DFT results

formula & space group & theory & absorption cross section per particle volume (C_abs/V) for a small sphere immersed in water, 400 to 700 nm [μm²/μm³] & absorption cross section per particle volume (C_abs/V) for a small sphere immersed in water, 700 to 1350 nm [μm²/μm³] \\
\hline
In4La3Mg2 & C2/m, no. 12 & r²SCAN & 17 & 5.2 \\
Cu4InTb & F-43m, no. 216 & r²SCAN & 12 & 1.6 \\
Hf5OSn3 & P63/mcm, no. 193 & r²SCAN & 13 & 6.0 \\
B2Ni5Y & Immm, no. 71 & r²SCAN & 16 & 3.8 \\
Ca3InIr & Fmmm, no. 69 & r²SCAN & 29 & 6.4 \\
Sc2Pt4InAl & P-3m1 & r²SCAN & 16 & 6.9 \\
Al16Co7Sc6 & Fm-3m, no. 225 & r²SCAN & 15 & 6.3 \\
Ga4PdRuSc2 & Amm2, no. 38 & r²SCAN & 16 & 6.2 \\
MoTiZr & Imma, no. 74 & r²SCAN & 10 & 4.0 \\
Cu3MnO6 & Cmmm & r²SCAN+U & 17 & 5.0 \\
AsSeSi2Ti2 & P4mm, no. 99 & r²SCAN & 8.9 & 4.6 \\
ZrCoAl & Pnma & r²SCAN & 14 & 4.0 \\
AgCdLa & P-6m2, no. 187 & r²SCAN & 28 & 4.3 \\
Y2Pt4AgAl3 & P-4m2 & r²SCAN & 25 & 5.0 \\
La4Ni3C5 & C2/m & r²SCAN & 22 & 6.8 \\
La3Ir4Ga7 & C2/m & r²SCAN & 16 & 4.9 \\
MgSn2Bi & P21/m & r²SCAN+rVV10 & 10 & 2.4 \\
MgCu4Al3 & P4/mmm & r²SCAN & 8.7 & 3.9 \\
Hf4N8Sc3Ta & R-3m, no. 166 & r²SCAN & 57 & 1.5 \\
1T-SSeTi & - & r²SCAN+rVV10 & 16 & 3.1 \\
CoCrIrW & Pmmm, no. 47 & r²SCAN & 7.4 & 3.4 \\
Ga6Sn & P4/nbm, no. 125 & r²SCAN & 3.4 & 1.1 \\
CaGeZn11 & C2/m, no. 12 & r²SCAN & 7.9 & 2.2 \\
La2Ru2Y3 & C2/m, no. 12 & r²SCAN & 15 & 5.3 \\
Ba2Pd3AuGe4 & P-4m2 & r²SCAN & 32 & 5.3 \\
BaPdZn2 & Cmcm & r²SCAN & 28 & 5.8 \\
NbS6Ti2 & C2/m, no. 12 & r²SCAN+rVV10 & 18 & 4.9 \\
Sc3Zr3PdTe2 & P-62m & r²SCAN & 18 & 5.6 \\
AgPdZr4 & Cmmm, no. 65 & r²SCAN & 13 & 3.9 \\
Au5Cu3 & P4/mmm, no. 123 & r²SCAN & 29 & 1.4 \\
Hf6InZn & P4/mmm, no. 123 & r²SCAN & 16 & 3.8 \\
CaGa3Zn & I4mm, no. 107 & r²SCAN & 9.9 & 4.5 \\